Calculated properties

compound	symmetry	system	theory	remark	surface energy [J/m²]
orthorhombic Li2SrAsH(1 0 0) surface	Cmcm	6.3 Å film	HISS	doubtful: it includes the strain energy of another functional's geometry	0.72
orthorhombic HfNb3CN2(1 0 0) surface	Imm2	11.0 Å film	DFT (LDA)	doubtful: it includes the strain energy of another functional's geometry	2.25
trigonal V2Fe(10-10) surface	P-3m1	14.0 Å film	HISS	doubtful: it includes the strain energy of another functional's geometry	3.73
tetragonal TiAl2(0 0 1) surface	I4_1/amd	18.1 Å film	r2SCAN+rVV10	doubtful: it includes the strain energy of another functional's geometry	1.90
tetragonal Mg4CuO5(1 1 0) surface	I4/mmm	8.4 Å film	DFT (PBEsol)	doubtful	0.91
La3Te2S	P-3m1	(10-10) surface, 11.2 Å film	r2SCAN+SOC	doubtful: it includes the strain energy of another functional's geometry	0.99
TaMo	P4/nmm	(100) surface, 9.6 Å film	r2SCAN+SOC	doubtful: it includes the strain energy of another functional's geometry	3.52
tetragonal Ca3SnSe4(1 1 0) surface	P4/mmm	5.9 Å film	DFT (PBEsol)	-	0.36
rock-salt PuSb(0 0 1) surface	-	12.3 Å film	SevenNet-l3i5 (machine-learned potential)	-	0.19
monoclinic Lu2Ge2O7(1 1 0) surface	C2/m	5.4 Å film	r2SCAN+D3(BJ)	-	1.31
orthorhombic BiF2Cl(0 0 1) surface	Cmcm	10.8 Å film	HSEsol	doubtful: it includes the strain energy of another functional's geometry	0.29
tetragonal FeCo3Ga2(1 0 1) surface	P4/mmm	10.8 Å film	DFT (PBEsol)	-	2.59
monoclinic Pt7Sn3(1 0 0) surface	C2/m	7.6 Å film	DFT (r2SCAN)	-	0.99
tetragonal NaAuC2(1 1 0) surface	P4/mmm	10.5 Å film	r2SCAN+D3(BJ)	-	0.33
tetragonal Cs2SnCl4Br2(1 0 0) surface	I4/mmm	15.0 Å film	DFT (LDA)	doubtful: it includes the strain energy of another functional's geometry	0.15
monoclinic Mg5YAg6(0 0 1) surface	P2/m	14.2 Å film	OFR2	doubtful: it includes the strain energy of another functional's geometry	0.93